DFT results

compound	case	method	remark	segregation energy from the Ir lattice interior, most stable bulk site as reference (negative = stable segregation) [eV]
F diffusion along the coincidence interface of Ir(111) with Ta-terminated WC-type TaN(0001)	16:13 coincidence cell, rotation angle 13.9°, TaN strained by 2.7% and 2.7%	RPBE	the same calculation in r2SCAN missed its lab check; an idealized interface; metastable, as the host can rebuild around the defect	-3.83
boundary diffusion of P along the commensurate (coincidence) Ir(111)/3C-SiC(111) interface, Si termination	4:3 coincidence cell, rotation angle 30°, SiC strained by 1.9% and 1.9%	RPBE	the same calculation in r2SCAN missed its lab check; an idealized interface	-1.28
P diffusion along the Σ7 (321)[-111] symmetric tilt grain boundary in fcc Ir	-	r2SCAN	this method missed its lab check	-2.00